First-principles data

formula, symmetry, system, method, remark, result
cubic Cu3AsS4, #215, "F-on-S substitution, 1 out of 16", MS-PBEl, "doubtful: the average over energy may be far from the value at the Fermi level itself, and can even change the other way", density of states within about 0.4 eV of the Fermi level 0.340 states/eV per atom
trigonal SrAu2AgZn2, #164, "(10-10) face, 3.9-Å-thick slab", MS-B86bl, doubtful, density of states within about 0.2 eV of the Fermi level 0.237 states/eV per atom
orthorhombic RbAuS2, #63, -, mBEEF, -, electron effective mass 0.65 m_e
tetragonal Ti3VFe4, #123, "(110) face, 8.2-Å-thick slab", r²SCAN, doubtful, density of states within about 0.2 eV of the Fermi level 0.751 states/eV per atom; spin polarisation near the Fermi level -34.97 %; largest spin moment on one atom 2.030 μB